Simulation summary

formula & symmetry & functional & result \\
\hline
Ca$_2$NiIn$_3$ & Pmm2, #25 & r²SCAN & interband contribution to ε$_2$ at 3 eV 8.5; interband contribution to ε$_2$ at 5 eV 5.2 \\
La$_2$Pt$_3$GaSn$_4$ & P$\bar{4}$m2, #115 & r²SCAN & interband contribution to ε$_2$ at 3 eV 13; interband contribution to ε$_2$ at 5 eV 7.5 \\
Mg$_2$CuAg & Fm$\bar{3}$m, #225 & r²SCAN & interband contribution to ε$_2$ at 3 eV 4.2; interband contribution to ε$_2$ at 5 eV 2.4 \\
TiTe$_3$ & Cmcm, #63 & r2SCAN+rVV10 & interband contribution to ε$_2$ at 0.5 eV 15; interband contribution to ε$_2$ at 0.75 eV 16; interband contribution to ε$_2$ at 1 eV 17; interband contribution to ε$_2$ at 1.25 eV 16; interband contribution to ε$_2$ at 1.5 eV 17; interband contribution to ε$_2$ at 2 eV 14 \\
La$_2$MgIr$_2$ & Immm, #71 & r²SCAN & interband contribution to ε$_2$ at 0.5 eV 42; interband contribution to ε$_2$ at 0.75 eV 32; interband contribution to ε$_2$ at 1 eV 22; interband contribution to ε$_2$ at 1.25 eV 18; interband contribution to ε$_2$ at 1.5 eV 17; interband contribution to ε$_2$ at 2 eV 16 \\
Ni$_3$PdSi$_4$ & P2$_1$/m, #11 & r²SCAN & interband contribution to ε$_2$ at 3 eV 14; interband contribution to ε$_2$ at 5 eV 12 \\
Hf2IrGe & P21/m & r²SCAN & interband contribution to ε$_2$ at 0.5 eV 40; interband contribution to ε$_2$ at 0.75 eV 27; interband contribution to ε$_2$ at 1 eV 24; interband contribution to ε$_2$ at 1.25 eV 25; interband contribution to ε$_2$ at 1.5 eV 21; interband contribution to ε$_2$ at 2 eV 18 \\
Y$_5$Ni$_2$Si & I4/mcm, #140 & r²SCAN & interband contribution to ε$_2$ at 0.5 eV 69; interband contribution to ε$_2$ at 0.75 eV 45; interband contribution to ε$_2$ at 1 eV 36; interband contribution to ε$_2$ at 1.25 eV 28; interband contribution to ε$_2$ at 1.5 eV 22; interband contribution to ε$_2$ at 2 eV 17 \\
Zr$_3$IrZn$_2$ & P$\bar{3}$m1, #164 & r²SCAN & interband contribution to ε$_2$ at 3 eV 11; interband contribution to ε$_2$ at 5 eV 11 \\
Y$_2$Zn$_2$Al$_3$ & Cmcm, #63 & r²SCAN & interband contribution to ε$_2$ at 0.5 eV 35; interband contribution to ε$_2$ at 0.75 eV 39; interband contribution to ε$_2$ at 1 eV 38; interband contribution to ε$_2$ at 1.25 eV 23; interband contribution to ε$_2$ at 1.5 eV 20; interband contribution to ε$_2$ at 2 eV 29 \\
Cu5ZnAl & Cmcm & r²SCAN & interband contribution to ε$_2$ at 0.5 eV 68; interband contribution to ε$_2$ at 0.75 eV 55; interband contribution to ε$_2$ at 1 eV 46; interband contribution to ε$_2$ at 1.25 eV 27; interband contribution to ε$_2$ at 1.5 eV 20; interband contribution to ε$_2$ at 2 eV 9.0 \\
Hf$_4$RuRh$_3$ & P4/mmm, #123 & r²SCAN & interband contribution to ε$_2$ at 0.5 eV 50; interband contribution to ε$_2$ at 0.75 eV 28; interband contribution to ε$_2$ at 1 eV 13; interband contribution to ε$_2$ at 1.25 eV 11; interband contribution to ε$_2$ at 1.5 eV 14; interband contribution to ε$_2$ at 2 eV 9.9 \\